compound; symmetry; theory; E_form [eV/atom]
trigonal Rb2LiGaCl6; P-3m1; r2SCAN+rVV10; -1.96
tetragonal Hf5Zn; P4/mmm; r²SCAN; -0.05
orthorhombic Ce2Sn5; Cmmm; r²SCAN; -0.60
orthorhombic Zr2NbRh5; Pbam; r²SCAN; -0.76